{"compound": "cubic intermetallic MgHfPd2", "space_group": "Fm-3m, No. 225", "method": "r²SCAN", "lattice parameter a [Å]": 6.475}
{"compound": "tetragonal intermetallic PdNi6", "space_group": "I4/mmm, No. 139", "system": "Au(Pd) defect, on 1 of 5 sublattice sites", "method": "MACE-MPA-0 (machine-learned potential)", "substitution energy E_sub [eV]": 0.35}
{"compound": "rhombohedral cobalt copper oxide (CoCuO3)", "space_group": "R-3, No. 148", "system": "neutral Co(Cu) defect, relative to the pure elements, supercell of 40 atoms", "method": "r²SCAN", "remark": "doubtful: the cells may be in different spin or electronic states, so their differences needn't come from the stated change", "E_form [eV]": -3.51}
{"compound": "Nb8ReWMo2", "space_group": "C2/m", "method": "MACE-MPA-0 (machine-learned potential)", "GH [GPa]": 60.40, "Young's modulus (Voigt–Reuss–Hill average) [GPa]": 166.7, "frequency of the highest optical mode at Γ in the computed cell [cm^-1]": 244.2, "energy relative to the composition-weighted average of Nb4WMo and Nb4ReMo in their Cmmm forms [meV atom⁻¹]": -2.292, "Voigt-Reuss-Hill Poisson ratio ν_VRH": 0.380, "longitudinal acoustic velocity (polycrystalline average) [km/s]": 5.438}
{"compound": "rhombohedral Al3B2As5", "space_group": "R3m, No. 160", "system": "neutral V(B) defect (site 2 of 2), relative to the pure elements, supercell of 70 atoms", "method": "AM05", "remark": "doubtful: it includes the strain energy of another functional's geometry", "E_form [eV]": 0.58}
{"compound": "Ti2Bi", "space_group": "I4/mmm", "system": "(100) surface, 10.2 Å film", "method": "r2SCAN+SOC", "surface energy γ [J m⁻²]": 1.38}
{"compound": "rhombohedral ZrSHBr", "space_group": "R3m, No. 160", "method": "rev-vdW-DF2", "average electron effective mass [m_e]": 0.84}
{"compound": "tetragonal intermetallic La4CoBi2", "space_group": "I4/mmm, No. 139", "system": "(100) surface, t_film = 12.4 Å", "method": "r²SCAN", "DOS near EF (about ±0.2 eV) [states/eV per atom]": 0.732}
{"compound": "orthorhombic WCl2Br2", "space_group": "Immm, No. 71", "system": "neutral V(Br) defect (site 1 of 2), 30-atom host supercell", "method": "DFT-LDA", "remark": "doubtful", "net spin magnetic moment per cell [Bohr magnetons]": 0.017, "maximum site-projected spin moment [Bohr magnetons]": 0.002}
{"compound": "BeCd2HgTe4", "space_group": "I-42m", "method": "GGA-PBEsol", "elastic stiffness coefficient c33 [GPa]": 61.55, "elastic stiffness coefficient c44 [GPa]": 24.43, "frequency of the highest optical mode at Γ in the computed cell [cm^-1]": 435.9, "energy relative to the composition-weighted average of BeCd3Te4 and BeHg3Te4 in their I-42m forms [meV atom⁻¹]": 0.626, "Voigt-Reuss-Hill Poisson ratio ν_VRH": 0.323, "longitudinal acoustic velocity (polycrystalline average) [km/s]": 3.312}
{"compound": "ScHfZnIn", "space_group": "P4mm", "system": "(110) surface, 4.5 Å film", "method": "optB88-vdW", "DOS near EF (about ±0.2 eV) [states/eV per atom]": 1.516}
{"compound": "Ti2Cu3Al", "space_group": "P63/mmc", "system": "neutral Al-on-Ti antisite, 36-atom cell", "method": "r²SCAN", "DOS near EF (about ±0.4 eV) [states/eV per atom]": 0.603, "spin polarization near the Fermi level [%]": 10.02, "net spin magnetic moment per cell [Bohr magnetons]": 15.05, "maximum site-projected spin moment [Bohr magnetons]": 1.181}